DFT results

C$_4$Si$_3$Zr (Amm2) was studied in HSE, where its theoretical direct gap E$_g$,dir equals 2.479 eV.
O$_5$SbSrV (P$\bar{1}$) (under biaxial strain of -3% in the (100) plane) was studied in OFR2, where its theoretical direct gap E$_g$,dir equals 2.619 eV.
La$_2$O$_7$Zr$_2$ (Fd$\bar{3}$m) (6 GPa) was studied in r2SCAN+SOC, where its theoretical direct gap E$_g$,dir equals 4.513 eV.
AuCa$_2$ClO$_2$ (R$\bar{3}$m) ((0001)-plane biaxial strain: +2%, cell clamped out of plane) was studied in HSE, where its theoretical direct gap E$_g$,dir equals 4.134 eV, its E$_{strained}$ − E$_{unstrained}$ equals 6.902 meV/atom and its average in-plane normal stress (+ tensile, − compressive) equals 2.782 GPa.